| crystal | space group | method | ΔE<sub>f</sub> [eV atom⁻¹] |
|---|---|---|---|
| hexagonal MgCaSbBr | #186 | r2SCAN+rVV10 | -1.33 |
| LiGeB6 | Cmce | DFT-r2SCAN | -0.19 |
| tetragonal Nb<sub>16</sub>RbSi<sub>4</sub>Te<sub>16</sub> | #83 | r2SCAN+rVV10 | -0.74 |
| monoclinic Al<sub>24</sub>GeSi<sub>5</sub>O<sub>48</sub> | #10 | DFT-r2SCAN | -3.15 |
| monoclinic Hg<sub>2</sub>AgYCa<sub>2</sub>O<sub>6</sub> | #11 | DFT-r2SCAN | -2.09 |
| triclinic Zn<sub>8</sub>Mg<sub>3</sub>SiTe<sub>12</sub> | #1 | HSEsol | -0.56 |
| monoclinic Sn<sub>4</sub>MgSe<sub>5</sub> | #12 | r2SCAN+rVV10 | -0.61 |
| cubic Zn<sub>4</sub>B<sub>6</sub>O<sub>13</sub> | #217 | DFT-HSE06 | -2.24 |
| tetragonal Al<sub>19</sub>Cu<sub>6</sub>Se<sub>32</sub> | #81 | DFT-r2SCAN | -0.89 |
| orthorhombic HfMgBaSe<sub>4</sub> | #62 | DFT-r2SCAN | -1.76 |
| Rb4Ni11O24 | P-1 | r2SCAN+U | -0.96 |
| MgPdSn | F-43m | DFT-r2SCAN | -0.55 |
| monoclinic Hf<sub>3</sub>SiO<sub>8</sub> | #5 | DFT-r2SCAN | -3.57 |
| tetragonal AlGaMgTe<sub>4</sub> | #82 | DFT-r2SCAN | -0.66 |
| trigonal Be<sub>2</sub>ZnS<sub>3</sub> | #144 | DFT-r2SCAN | -1.12 |
| trigonal Ta<sub>2</sub>Ba<sub>4</sub>S<sub>9</sub> | #150 | DFT-r2SCAN | -1.91 |